rhombohedral Pb₂ZrTiO₆ (lead zirconium titanium oxide) (space group #160), Sc replacing Pb, 3a site, CN = 9 (O), d_avg = 2.77 Å
functional: DFT-r2SCAN
remark: this charge state isn't settled
d_NN(Sc–O) at q = 0: 2.02 Å
scandium displacement from the lattice site in the 0 charge state: 0.87 Å